First-principles data

Within r²SCAN+rVV10, a (0001)-oriented surface of Sr3As4O12Br2 (P-3) is found to have a specific surface energy of 0.08 J/m². Within r²SCAN, Sr3SnOS4 (Cmc21) is found to have a volume per atom of 24.5 Å³/atom. Within r²SCAN+U, TiNb2O4 (C2/m) is found to have a density of 5.88 g cm⁻³, a ΔE vs. competing phases of 47 meV/atom and a density of states at the Fermi energy of 0.16 per eV per atom. Within r²SCAN, a (331)-oriented surface of B1 BeO is found to have a valence band maximum below the vacuum level of 7.49 eV. Within r²SCAN+rVV10, the zinc manganese chromium telluride ZnMnCrTe3 (P3m1) is found to have a density of 6.11 g cm⁻³, a ΔE vs. competing phases of 35 meV/atom, an E_coh per atom of 3.20 eV/atom and a density of states at the Fermi energy of 0.18 per eV per atom. Ba3CaGeN4 (P-1) was studied in r²SCAN, where its density equals 5.18 g cm⁻³, its ΔE vs. competing phases equals 63 meV/atom and its E_coh per atom equals 4.19 eV/atom. Within r²SCAN+rVV10, CrTeI (P21/m) is found to have an E_form of -0.54 eV/atom. Ba2Sr2BeO5 (P21/m) was studied in r²SCAN, where its theoretical band gap equals 3.50 eV. Within r²SCAN+rVV10, the scandium titanium phosphide ScTi4P5 (P63/mmc) is found to have an E_form of -1.28 eV/atom. Within r²SCAN, the cesium lithium magnesium hydride CsLiMgH4 (P63mc) is found to have a theoretical band gap of 3.55 eV. Within r²SCAN, a (111)-oriented surface of manganese boride Mn23B6 (Fm-3m) is found to have a specific surface energy of 1.94 J/m². Ti3ON3 (I-43m) was studied in PBEsol+DMFT at 600 K, where its relative DMFT spectral weight of the magnetic ions at the poorer gap edge (taken as 0 for no gap or a gap set by a wide band) equals 0.00 %. Within HSE, AlSiCN (Pna21) is found to have a theoretical band gap of 4.60 eV. Within r²SCAN, intermetallic Ti3MoMn4 (Im-3m) is found to have a compression modulus of 178 GPa. Within HSE, Mo(NH3)F6 (Cm) is found to have a theoretical minimum direct energy gap of 4.72 eV. Within r²SCAN, the (130) surface of LuMn4C4 (I4/m) is found to have an E_vac − EF of 3.83 eV.